Computed values

HSE06 + one-dimensional multiphonon theory predicts that interstitial Ga in zinc-blende GaP (F-43m) (net spin 0 μB at charge +1 and 1 μB at charge 0) (remark: one charge is never the lowest (negative U); one vibration describes it poorly; from an extrapolated curve; other routes probably dominate; such values missed their lab check badly, and real capture can be far faster) has a direct multiphonon-emission cross section for conduction-band electron capture at room temperature, q = +1 of 5.7e-17 cm², a direct multiphonon-emission cross section for conduction-band electron capture at 150 K, q = +1 of 1.6e-20 cm², a direct multiphonon-emission cross section for conduction-band electron capture at 450 K, q = +1 of 6.7e-16 cm², a direct multiphonon electron capture coefficient at room temperature for the defect in charge state +1 of 1.1e-09 cm³/s and an activation energy of the electron capture cross-section near 300 K, charge state +1 of 0.20 eV. DD-r2SCAN + one-dimensional multiphonon theory with HSE06 coupling predicts that Ge replacing Si neighboring a vacant C site in 4H-SiC (No. 186) (on the hexagonal site of Si and the quasi-cubic site of C, magnetic moment 0 μB at charge 0 and 1 μB at charge -1, metastable configuration at charge -1) (remark: from an extrapolated curve; such values missed their lab check badly, and real capture can be far faster) has a direct multiphonon-emission cross section for conduction-band electron capture at room temperature, q = 0 of 2.2e-16 cm². HSE06 + one-dimensional multiphonon theory predicts that N replacing O neighboring Zn on the Ga site in indium gallium zinc oxide InGaZnO$_{4}$ (No. 10) (ordered-cation model, O site with local environment Ga×2, Zn×2, mean 2.03 Å, N↑ − N↓ equivalent to 1 μB at q = -1 and 0 μB at q = -2) (remark: the pair isn't bound at some charges; such values missed their lab check badly, and real capture can be far faster) has a direct multiphonon-emission cross section for conduction-band electron capture at room temperature, q = -1 of 2.9e-19 cm², a direct multiphonon-emission cross section for conduction-band electron capture at 150 K, q = -1 of 2.8e-21 cm², a direct multiphonon-emission cross section for conduction-band electron capture at 450 K, q = -1 of 1.9e-18 cm², a direct multiphonon electron capture coefficient at room temperature for the defect in charge state -1 of 6.9e-12 cm³/s and an activation energy of the electron capture cross-section near 300 K, charge state -1 of 0.14 eV. HSE06 + one-dimensional multiphonon theory predicts that Zn on Si's site next to interstitial C in diamond cubic Si (Fd-3m) (net spin 1 μB at charge -1 and 0 μB at charge -2, in a metastable form at charge -1) (remark: the same atoms are lower as another defect; such values missed their lab check badly, and real capture can be far faster) has a direct multiphonon-emission cross section for conduction-band electron capture at room temperature, q = -1 of 1.7e-16 cm², a direct multiphonon-emission cross section for conduction-band electron capture at 150 K, q = -1 of 7e-17 cm², a direct multiphonon-emission cross section for conduction-band electron capture at 450 K, q = -1 of 2.2e-16 cm², a direct multiphonon electron capture coefficient at room temperature for the defect in charge state -1 of 3.4e-09 cm³/s and an activation energy of the electron capture cross-section near 300 K, charge state -1 of 0.02 eV. HISS + one-dimensional multiphonon theory with HSE06 coupling gives Tc replacing Si in quartz (SiO$_{2}$) (No. 154) (N↑ − N↓ equivalent to 3 μB at q = 0 and 4 μB at q = -1) (remark: from an extrapolated curve; other routes probably dominate; depends on where the coupling is taken; such values missed their lab check badly, and real capture can be far faster) a direct multiphonon-emission cross section for conduction-band electron capture at room temperature, q = 0 of 1.8e-23 cm². HSE06 + one-dimensional multiphonon theory gives O replacing N neighboring O in an interstitial position in β-Si$_{3}$N$_{4}$ (3-fold Si-coordinated N site, mean distance 1.73 Å, total magnetic moment 1 μB for q = 0 and 0 μB for q = -1) (remark: from an extrapolated curve; near or past the s-wave limit, so it only shows fast capture; such values missed their lab check badly, and real capture can be far faster) a direct multiphonon hole capture cross-section at room temperature, charge state -1 of 2.5e-13 cm², a direct multiphonon hole capture cross-section at 150 K, charge state -1 of 5.5e-13 cm², a direct multiphonon hole capture cross-section at 450 K, charge state -1 of 1.5e-13 cm², a hole trapping coefficient at room temperature via direct multiphonon emission, trap charge state -1 prior to capture of 2.9e-06 cm³/s and an E$_{a}$(σ$_{p}$) near 300 K, q = -1 before capture of -0.03 eV. HSE06 + one-dimensional multiphonon theory predicts that Cl replacing N in aluminum nitride AlN (total spin moment of 1 μB in the +1 charge state and 0 μB in the 0 charge state, with a metastable structure in the 0 charge state) (remark: near or past the s-wave limit, so it only shows fast capture; such values missed their lab check badly, and real capture can be far faster) has a direct multiphonon-emission cross section for conduction-band electron capture at room temperature, q = +1 of 1.4e-13 cm², a direct multiphonon-emission cross section for conduction-band electron capture at 150 K, q = +1 of 2.1e-13 cm², a direct multiphonon-emission cross section for conduction-band electron capture at 450 K, q = +1 of 1.3e-13 cm², a direct multiphonon electron capture coefficient at room temperature for the defect in charge state +1 of 3e-06 cm³/s and an activation energy of the electron capture cross-section near 300 K, charge state +1 of -0.01 eV. r2SCAN + one-dimensional multiphonon theory with HSE06 coupling gives Ba replacing Hf neighboring Ta replacing Hf in monoclinic HfO$_{2}$ (total spin moment of 1 μB in the 0 charge state and 0 μB in the -1 charge state, with a metastable structure in the -1 charge state) (remark: one charge is never the lowest (negative U); such values missed their lab check badly, and real capture can be far faster) a direct multiphonon-emission cross section for conduction-band electron capture at room temperature, q = 0 of 2e-24 cm².